| compound | case | theory | result |
|---|---|---|---|
| interstitial B at the Σ5(210)[001] STGB in CsCl-type NiAl | GB solute coverage = 1.36 atoms nm⁻² | r2SCAN | nearest-neighbor B-Ni distance (shortest) 2.06 Å; nearest-neighbor B-Al distance (shortest) 2.17 Å; QTAIM (Bader) atomic charge of the B solute -1.31 e; dilation normal to the GB plane relative to the clean GB 0.06 Å |
| B replacing Si at a (110) twin boundary in NiSi (MnP-type) | GB solute coverage = 1.47 atoms nm⁻² | r2SCAN | nearest-neighbor B-Ni distance (shortest) 2.17 Å; nearest-neighbor B-Si distance (shortest) 2.36 Å; QTAIM (Bader) atomic charge of the B solute -0.27 e; dilation normal to the GB plane relative to the clean GB -0.08 Å |